DFT results

compound, space group, case, functional, remark, result
P at the Σ9 (111)/(-1-15)[1-10] ATGB of fcc Cu, -, one solute atom per 1.00 nm², DFT (PBEsol), the same calculation in r2SCAN missed its lab check, "minimum segregation energy over all sites, relative to a substitutional site in bulk Cu (negative if bound) -0.47 eV"
"HfI4* + SiCl3* → HfI3* + SiCl3I* on Si-terminated HfSi(210), indexed in the b < c < a setting", -, -, harmonic transition-state theory on optB88-vdW//rev-vdW-DF2, "the same calculation in rev-vdW-DF2 missed its lab check on barriers; an adsorbate has partly split; close to its periodic image, so may depend on the cell's size; the barrier may be too low, as DFT didn't follow the whole path; a much lower path may exist", "common logarithm of the rate constant of the back reaction in s⁻¹ per site, at 300 °C and unit coverages 6.7"
WC, P-6m2, "vacancy-mediated migration of palladium, on W's site, paired with a vacancy of W", RPBE on r²SCAN geometries, the same calculation in r2SCAN missed its lab check, activation energy of diffusion at a fixed vacancy concentration 2.93 eV
OH on the α-cristobalite SiO2(101) facet with 4.9 NH2 moieties per nm², -, "coverage 0.61 per nm², intact", rev-vdW-DF2//r²SCAN+rVV10, "not checked against measurements; the surface is metastable, as it has a lower form; at best metastable, as a reacted form is lower in r2SCAN+rVV10", adsorption energy E_ads (negative = exothermic) -0.72 eV
the aqueous cleavage of the Si-O bond of Si(CH3)(OH)2-OSi(OH)3 (a cluster model of a low-k organosilicate) by H2PO4⁻, -, "3 further explicit waters, etchant at 1 mol/L, associative path", r²SCAN-D4/SMD//B3LYP-D4, this method missed its lab check; the change with temperature is unreliable, log10 of the per-bond transition state theory rate in s⁻¹ at 80 °C in 1 M etchant 0.4; log10 of the per-bond transition state theory rate in s⁻¹ at 160 °C in 1 M etchant 2.0
Al3Sc, Pm-3m, "randomly placed Mo atoms on Sc sites, 5.8 per 100 lattice sites, or 23% of the Sc sites, atoms at rest, averaged over directions", r²SCAN + Kubo-Greenwood on PBEsol geometries, -, ρ0 83.6 micro-ohm cm; residual resistivity per unit defect concentration 14 μΩ cm per % of sites
InAl3As4, P-43m, "interstitial Na, an ordered alloy, with the pure elements as reservoirs", rev-vdW-DF2 with HSE06 band edges, a lower state may be missing; not checked against measurements, defect formation energy with EF halfway between the VBM and CBM 0.73 eV; favoured charge state with the Fermi energy at the middle of the band gap 1 e
reaction Si2H6* → 2 SiH3* on Ir(111) precovered with 2.5 Me-amd per nm², -, "1.61 nm² cell, Me-amd: N,N'-dimethylacetamidinate", r²SCAN+rVV10//rev-vdW-DF2, "the same calculation in rev-vdW-DF2 missed its lab check on clean surfaces' barriers; the path may rise further; any barrier to entering the layer is left out; only an estimate, as no saddle converged", energy of the activated complex relative to the reactant in the gas phase -0.02 eV
Co, P63/mmc, "in shear on (10-10) along [0001], other stresses relaxed", DFT (PBEsol), -, E_strain at shear strain γ = 10.9% 37.8 meV atom⁻¹; E_strain at shear strain γ = 11.4% 40.0 meV atom⁻¹; E_strain at shear strain γ = 12.2% 44.2 meV atom⁻¹; E_strain at shear strain γ = 14% 50.3 meV atom⁻¹
monoclinic HfO2, -, "complex of hafnium-site silicon and hafnium-site silicon, in its lowest form at each charge", HSE06 hybrid DFT, not checked against measurements, "shift of the defect formation energy on -1.5% hydrostatic volume change, q = -2, Fermi level pinned at the valence band maximum 113 meV; shift of the defect formation energy on +1.5% hydrostatic volume change, q = -2, Fermi level pinned at the valence band maximum -86 meV; strain-induced shift in formation energy under +2% in-plane biaxial strain on (001), q = -2, EF = E_VBM -112 meV; strain-induced shift in formation energy for charge state q = -2 with EF at the valence band maximum, uniaxial stress along [100], ε = -1% 100 meV; strain-induced shift in formation energy for charge state q = -2 with EF at the valence band maximum, uniaxial stress along [100], ε = +1% -114 meV"
"hydroxylated hexagonal La2O3(0001), with 10.0 OH per nm²", -, "band of the O-H stretch of hydrogen-bonded OH bonded to Hf and two La (one mode per cell) at the reacting site before the step O-H* + O-HfCl3* → (O)2HfCl2* + HCl (earlier: HfCl4 binds at O-H and loses Cl as HCl), 1.2 nm² cell", DFT (PBEsol), "not checked against measurements; one of several forms of this termination; rough, from few k-points", IR band intensity per simulation cell (sum over both field directions parallel to the surface) 2300 km/mol
the gas-phase abstraction Rh(EtCp)(chd) + F → Rh(cyclo[C(CHCH3)CHCHCHCH])(chd) + HF, -, "chd: 1,3-cyclohexadiene", ωB97X-D3(BJ), -, Rh Hirshfeld charge (first product) 0.33 e; newly formed F–H bond distance in product 2 0.93 angstrom; Mayer bond order between the newly bonded F and H atoms in the second product 0.97; charge on the fluorine centre in the second product by Hirshfeld partitioning -0.22 e
amorphous In-Zn oxide (In:Zn = 1:5), -, "O atom (neighbours Zn at 1.90 Å (which has 4 O), Zn at 1.92 Å (4 O), Zn at 2.00 Å (3 O), Zn at 2.00 Å (4 O); 2.61 Å from the defect) at an O vacancy (charge 0; the missing O was bonded to 4 Zn; nearest metals Zn at 1.6 Å, Zn at 1.7 Å, Zn at 1.8 Å, Zn at 2.5 Å and In at 3.0 Å), 1 eV broadening, energy scale calibrated to ZnO's measured peak", r²SCAN with half a core hole, not checked against measurements; a learned potential made the glass; it may ionize in a larger cell, "O K-edge absorption intensity at the top of peak 1 of 3 (as a cross section) 0.82 Mb; peak absorption cross section at the oxygen K edge (2nd peak out of 3) 1.25 Mb; O K-edge XAS peak height (absolute cross section, 3rd of 3 peaks) 0.45 Mb"
single O atom interacting with a perfect free-standing monolayer of 1H-WSe2, -, at the transition state for passing through, HSE06-D3(BJ) on r²SCAN+rVV10 geometries, "the highest hop lies on one face, not in the crossing", calculated Γ-point band gap (81-atom sheet supercell) 1.52 eV
(0001) twin boundary in WC-type TaN, -, "pulled along its normal at 0 K with the lateral lattice held, 16-site bicrystal 2.9 Å across at its narrowest with boundaries 11 Å apart, 520 eV cutoff", r2SCAN meta-GGA, -, "mean lateral stress at the highest normal stress, tension positive 10.3 GPa; τb at peak σn 0.0 GPa"
substrate-free alpha-Al2O3 film (R-3c corundum) with (0001) orientation and 7 layers of cations, -, "indexed on a 4.8 × 4.8 × 13.0 Å cell, 2×2 cell, bare, doped with 1 La for Al per 78 Å² cell, dopants in the second cation layer", r²SCAN+rVV10, not checked against measurements, solution energy (taking up hexagonal La2O3 and giving off corundum) 3.043 eV per La; dopant-induced shift in the vacuum-level step ΔE_vac (dopant side minus far side) -1.03 eV
GaN, -, "gallium-site cobalt, charge +1, spin 5/2, about C3v symmetry, nucleus: Co with 4 N at 1.90 to 1.91 Å, part of the defect and with the most spin", PBEsol on HSE06 geometries, not checked against measurements, ⁵⁹Co nuclear quadrupole coupling constant 3.98 MHz
AlN, -, "aluminum-site platinum, net spin 1 μB at charge +2 and 2 μB at charge +1", HISS, "from an extrapolated curve; such barriers missed their lab check, and real ones can be far lower", classical hole capture barrier at charge +1 from the configuration coordinate diagram 0.02 eV
aqueous cleavage of the Si-O bond of Si(OH)2-O in the ring Si(OH)2O(SiH2O)4 (a cluster model of SiO2) by HF2⁻ with NH4⁺, -, "3 further explicit waters, etchant at 1 mol/L, its parts already together, associative path", ωB97M-V/C-PCM//B3LYP-D4, this method missed its lab check, Gibbs free energy barrier at 25 °C (largest rise from the reactants or any preceding minimum) 42.8 kJ mol⁻¹; log10(k_Eyring/s⁻¹) per bond at 25 °C with 1 mol/L pre-associated etchant 5.3
GeSe2 with an amorphous structure, -, one Kr atom, PBE0-D3(BJ) on r²SCAN+rVV10 geometries, "not checked against measurements; a learned potential made the glass; in some cells counted from a lower form of the glass, or one of the path's saddles is unconfirmed, so the barrier may be too low", "median diffusion activation energy ED (5 cells, maximum along the most favourable pathway through the glass, measured from the most stable site) 1.07 eV"
lone Si ad-atom on Rh(110), -, -, RPBE, the same calculation in r2SCAN+rVV10 missed its lab check on barriers, "lowest hopping diffusion barrier 0.211 eV; Ed (hopping, second easiest direction) 1.272 eV; Ea for exchange with a surface atom 0.504 eV"
O vacancy with added H near the interface of SiO2 on the polar faces of 4H-SiC (model 3), -, "0.8 Å into the amorphous SiO2 from interface 1, the Si face, (0001), of 4H-SiC against SiO2", HSE06 hybrid DFT, one site in one model; the carrier is trapped on other atoms nearby; its depth differs with its charge; not checked against measurements, "binding energy with respect to atomic H (positive = exothermic binding), q = -1 → -1 1.98 eV"
"hydroxylated bixbyite Y2O3(111), with 3.1 bridging OH per nm²", -, "band of the symmetric Si-C stretch of CH3 bonded to Si (one mode per cell) at the reacting site after the step O-H* + SiMe3(NMe2) → O-SiMe3* + HNMe2, 1.9 nm² cell", rev-vdW-DF2, not checked against measurements; the product may have lower forms, "infrared intensity I⊥ (per cell, field perpendicular to the surface plane) 0.2 km/mol"
(100)-oriented molybdenum with 1.3 × 10¹⁴ sulfur atoms/cm² added to its bare surface, -, "recoil ejection of Mo from the surface, kick along the outward normal to the Mo atom, which has 9 Mo-Mo and 1 Mo-S bonds to the surface and lies 1.42 Å below the highest atom, 0.79 nm² cell at 0 K", RPBE on r²SCAN geometries, the same calculation in r2SCAN missed its lab check on differences between elements' cohesive energies, energy required to fully detach neutral Mo without re-optimisation of any atomic positions 6.42 eV